{"compound": "orthorhombic Hf1 Pd1 Si1", "space_group": "Pnma", "system": "neutral missing Pd atom (v_{Pd}), 24-atom supercell, elemental reference states", "method": "PBEsol", "remark": "doubtful: it includes the strain energy of another functional's geometry", "defect formation energy [eV]": 3.08}
{"compound": "tetragonal O2 Te1", "space_group": "P4₃2₁2", "system": "neutral missing Te atom (v_{Te}), Te-rich environment, 24 atoms per supercell", "method": "PBE+D3(BJ)", "remark": "doubtful: it includes the strain energy of another functional's geometry", "defect formation energy [eV]": 5.59}
{"compound": "Sc2AlInN4", "space_group": "Pmm2", "system": "neutral In vacancy, under -1.6% of biaxial strain in the (001) plane (on the ordered crystal's own axes), 32-atom cell, from the pure elements", "method": "PBEsol", "defect formation energy [eV]": 4.36}
{"compound": "SnMo3S8", "space_group": "P-6m2", "system": "neutral S-on-Mo antisite (site 2 of 2), 36-atom cell, from the pure elements", "method": "PBE+D3(BJ)", "defect formation energy [eV]": 5.17}